Within r2SCAN+rVV10, a surface Ir atom (bonded to 9 Ir, and to S of the adsorbate; 1.0 Å below the adsorbate-free surface's top heavy atom) beside intact adsorbed SF4 on Ir(111), with a quarter layer of O in fcc hollows (2×2) (coverage 0.98 per nm²) (remark: at best metastable, as a reacted form is lower) is found to have a shortest bond length Ir-Ir of 2.72 Å, a longest bond length Ir-Ir of 2.90 Å and a bond length Ir-S (to the adsorbate) of 2.23 Å.